formula & space group & functional & remark & result \\
\hline
orthorhombic zirconium titanium tin oxide (Zr$_{2}$TiSnO$_{8}$) & Pmma, #51 & r2SCAN & - & hole eff. mass (directional harmonic avg.) 2.114 m0 \\
LiScAuAl & F-43m & LDA & - & hole eff. mass (directional harmonic avg.) 0.432 m0 \\
SnHgS2 & P-3m1 & LDA & doubtful: the gap is so narrow that the bands may be inverted & hole eff. mass (directional harmonic avg.) 0.511 m0 \\
KGaH2 & Cmcm & r2SCAN & doubtful & hole eff. mass (directional harmonic avg.) 0.299 m0 \\
orthorhombic yttrium scandium aluminum oxide (YScAl$_{2}$O$_{6}$) & Pmn2$_{1}$, #31 & PBEsol & - & hole eff. mass (directional harmonic avg.) 1.071 m0; Voigt–Reuss–Hill shear modulus 119.0 GPa; Hill-averaged Young's modulus 300.4 GPa; highest phonon frequency at q = 0 for the cell used in the calculation 721.1 1/cm; energy of mixing ΔE$_{mix}$ (reference states: ScAlO$_{3}$ and YAlO$_{3}$, both in space group Pnma) 13.39 meV per atom; ν (Hill average) 0.263 \\
K4SnPbSe2Te2 & Pm, monoclinic & PBEsol & - & hole eff. mass (directional harmonic avg.) 0.499 m0; energy of mixing ΔE$_{mix}$ (reference states: K$_{2}$PbSeTe and K$_{2}$SnSeTe, both in space group P21/m) 0.429 meV per atom \\
orthorhombic Pb$_{3}$Se$_{2}$S & Cmcm, #63 & HSE06 & doubtful: the gap is so narrow that the bands may be inverted & hole eff. mass (directional harmonic avg.) 0.071 m0 \\
K2Pd3Te4 & Fmmm & r2SCAN+SOC & - & hole eff. mass (directional harmonic avg.) 0.678 m0 \\